Calculated properties

According to PET-MAD-S 1.6+D3(BJ) (machine-learned potential), TaNb3Bi4 in Pmm2 (at 1.5 GPa) has an average volume per atom of 22.3 Å3/atom.